Calculated properties

Task: estimate the PBE+U result for Cr3NaCs2F12 (#166).
Answer: magnetic moment per atom 0.50 μB/atom

Q: What does MACE-MPA-0 (machine-learned potential) give for NiCoFeHf (#99)?
A: The average volume per atom is 13.8 A^3/atom.

Task: estimate the PBE result for ordered Ge0.25Si0.75O2 (#10) (biaxially strained by +2% in the (001) plane, cell otherwise fixed).
Answer: mean nearest-neighbour (NN) spacing 1.827 Å, min. Si–1NN distance 1.804 Å and longest Si–neighbour distance in the first coordination sphere 1.857 Å

Q: What does LDA give for Ni2Co3Si10 (#166) ([1-100] axis strained uniaxially by -1%)?
A: The DOS within ~0.4 eV of E_F is 0.241 states/eV per atom.

Task: estimate the LAK result for Sn2WSe6 (#12) (remark: doubtful: it includes the strain energy of another functional's geometry).
Answer: E_form -0.22 eV atom⁻¹

Q: What does PBEsol give for AlBNP (#8)?
A: The DOS within ~0.2 eV of E_F is 0.129 states/eV per atom.

Q: What does PBE give for LuNi2Ga2C (I4/mmm)?
A: The E_form is -0.20 eV atom⁻¹.

Task: estimate the PBE result for Cd7Al (P4/mmm).
Answer: average volume per atom 21.5 A^3/atom

Q: What does PBE+D3(BJ) give for VS2 (#164)?
A: The average volume per atom is 16.0 A^3/atom.

Q: What does r2SCAN+D3(BJ)-ATM give for CaPTe3 (R-3) (remark: doubtful: it includes the strain energy of another functional's geometry)?
A: The E_form is -0.68 eV atom⁻¹.

Task: estimate the PBEsol result for ordered Cd0.5Hg0.5Te (#123).
Answer: C13 34.56 GPa, C33 104.5 GPa, C44 16.12 GPa, Poisson's ratio ν_H in the Hill approximation 0.329, polycrystalline longitudinal sound velocity 3.177 km/s and polycrystalline transverse sound velocity 1.604 km/s

Q: What does PBEsol give for ordered Ge1.5Si1.5N4 (#174) (-0.8% (0001) biaxial strain) (remark: doubtful)?
A: The hole effective mass m_h* harmonically averaged over directions is 9.033 m0.

Q: What does PBEsol give for hexagonal La2O3 (#164) (3 GPa)?
A: The relative change in volume ΔV/V_0 is -2.411 %.

Q: What does PBEsol give for ordered PtGe0.5Si0.5 (#99) (remark: without LO-TO splitting)?
A: The ω_max(Γ) is 338 cm⁻¹.

Task: estimate the PBE result for Zr3TiSe8 (Amm2) (remark: doubtful).
Answer: electron effective mass 1.30 m0

Task: estimate the revTPSS result for TiHf2N3 (#12) (remark: doubtful: it includes the strain energy of another functional's geometry).
Answer: E_form -1.83 eV atom⁻¹

Q: What does SevenNet-l3i5+D3(BJ) (machine-learned potential) give for ZrSn3Se8 (P-3m1) (-1.5% uniaxial strain along [1-100])?
A: The E_strained − E_unstrained is 1.186 meV/atom and the uniaxial normal stress (compression negative) is -0.976 GPa.

Task: estimate the PBEsol result for Ga3P2As (#156) ([0001] axis strained uniaxially by +1.5%).
Answer: E_strained − E_unstrained 2.106 meV/atom and uniaxial normal stress (compression negative) 2.155 GPa

Q: What does GW (G0W0 from PBE) give for wurtzite BeO (P63mc) (+1.5% uniaxial strain along [0001])?
A: The theoretical bandgap is 10.18 eV.
As measured, unstrained BeO (P63mc) has a band gap of 10.6 eV.

Task: estimate the PBE result for Ni3Pd3FeMn (#99) (-0.5% (001) biaxial strain).
Answer: magnetic moment per atom 1.19 μB/atom

Task: estimate the PET-OMAD-S+D3(BJ) (machine-learned potential) result for ordered Cd0.5Zn0.5Te (#156).
Answer: frequency of the lowest Γ-point optical mode (negative values denote imaginary frequencies) 31.14 cm⁻¹

Q: What does SevenNet-0 (machine-learned potential) give for SnZnN2 (#160)?
A: The average volume per atom is 14.1 A^3/atom.

Q: What does LDA give for ordered Sc0.6In0.4N (#71)?
A: The E_form is -1.36 eV atom⁻¹.

Task: estimate the r2SCAN result for W2GeSi3 (Amm2) (+3% biaxial strain in the (100) plane, other dimensions held).
Answer: DOS within ~0.2 eV of E_F 0.112 states/eV per atom